Compound & Space group & System & Functional & Remark & Result \\
\hline
2H-tungsten diselenide & - & oxygen–hydrogen complex ($\mathrm{O_{Se}}$–$\mathrm{H_{i}}$), 2H polytype, at the measured lattice, charge +1, atom: W with 1 O at 2.19 Å and 5 Se at 2.51 to 2.53 Å, 2.2 Å from the defect & PBEsol ΔSCF on r2SCAN geometries & such values missed their lab check, which had only other elements & W 4f core-level shift relative to the perfect crystal 0.66 eV \\
wurtzite GaN & P63mc & interstitial W, charge +4, atom: W with 5 N at 1.78 to 2.24 Å and 5 Ga at 2.42 to 2.65 Å, part of the defect & HSE06 ΔSCF on r2SCAN geometries & such values missed their lab check, which had only other elements; the reference defect: metastable, as the same atoms form a lower defect & ΔE$_B$(W 4f) relative to W_i (q = 0) 4.70 eV \\
tungstenite (tungsten disulfide) & P6$_3$/mmc, #194 & carbon–vacancy complex ($\mathrm{C_{S}}$–$\mathrm{V_{S}}$), 2H polytype, at the measured lattice, charge 0, atom: W with 1 C at 1.97 Å and 4 S at 2.37 to 2.39 Å, 2.0 Å from the defect & HSE06 ΔSCF on r2SCAN geometries & such values missed their lab check, which had only other elements & W 4f core-level shift relative to the perfect crystal -0.13 eV \\
IGZO & P2/m, #10 & tungsten–fluorine complex ($\mathrm{W_{In}}$–$\mathrm{F_{i}}$), Ga and Zn ordered in rows, charge +2, on the In site with 6 O at 2.17 to 2.23 Å, atom: W with 6 O at 1.75 to 2.09 Å, part of the defect & r2SCAN ΔSCF & such values missed their lab check, which had only other elements; less sure, as charge may have moved towards the hole & W 4f core-level shift with respect to W_Ga in the +3 charge state -0.74 eV; core-hole screening contribution to the W 4f binding-energy shift with respect to substitutional W_Ga with charge +3 -0.05 eV \\
W(110)–monoclinic HfO$_2$(010)–W(110) junction with O added at an areal density of 5.6 nm⁻² & - & W atom (bonded to 1 O at 2.41 Å, 8 W at 2.57 to 3.22 Å and 1 Al at 2.69 Å; bonded to the added Al; in the electrode's outer plane) at Al on W's site (in the electrode's outer plane) in a stack & r2SCAN ΔSCF & atoms' shifts narrowly missed their lab check; one small model of the interface & W 4f core-level shift relative to the same atom in the defect-free structure -0.27 eV \\
amorphous HfO$_2$ film on a monolayer of WSe$_2$ & - & W atom (bonded to 5 Se at 2.49 to 2.54 Å and 1 W at 3.09 Å; 2.5 Å from the defect's centre; 3.1 Å into the monolayer WSe2 from the interface) at a Se vacancy (charge -1; spin moment 1 μB; 1.6 Å into the monolayer WSe2 from the interface) in a stack & PBEsol ΔSCF on HSE06+D3(BJ) geometries & atoms' shifts narrowly missed their lab check; one small model of the interface; the mean of any spin-split line & W 4f core-level shift relative to the same atom in the defect-free structure -0.66 eV \\